Simulation summary

At the PET-OMat-S+D3(BJ) (machine-learned potential) level, InGa₂AlP₄ [#82] shows a V/N of 21.4 Å3/atom.
According to OFR2, LaPdGe₂Si [#107] has an enthalpy of formation of -0.72 eV per atom.
At the r2SCAN meta-GGA level, zinc-blende BeS [F-43m] (-1% uniaxial strain along [110]) shows an E(ε) − E(0) of 0.840 meV/atom and a longitudinal stress in uniaxial tension (+) or compression (−) of -1.795 GPa.
According to DFT-LDA, Ga2SeS [R3m] has an enthalpy of formation of -0.63 eV per atom.